Q: What does DFT (PBEsol) give for InRbS₂ (P6₃/mmc)?
A: The formation energy is -0.91 eV per atom.

Task: estimate the HSE06@PBE result for wurtzite CdS (P63mc) (+2.25% shear strain between [0001] and [1-100]).
Answer: calculated smallest direct gap 2.101 eV
In experiments on unstrained CdS (P63mc), the band gap is 2.4 eV (bulk).

Q: What does SevenNet-l3i5 (machine-learned potential) give for As₄FeMn₃ (Pm) (remark: without LO-TO splitting)?
A: The highest zone-center phonon frequency is 257 cm⁻¹.

Q: What does DFT-LDA give for ordered Mg₀.₅Zn₀.₅Se (P4̄m2)?
A: The static dielectric constant is 8.6.